Simulation summary

When Sc3Hf2AlRh6 in Immm, No. 71 (-2.4% biaxial strain in the (010) plane) is calculated with HSE, the density of states within about 0.4 eV of the Fermi energy is 0.355 states/eV per atom, the strain energy is -0.920 meV atom⁻¹ and the average in-plane stress (tensile positive) is 0.525 GPa.
When Rb2CdCl2Br2 in I4/mmm, No. 139 is calculated with HSE (remark: doubtful), the directional harmonic mean hole mass ⟨1/mh*⟩⁻¹ is 3.930 m0.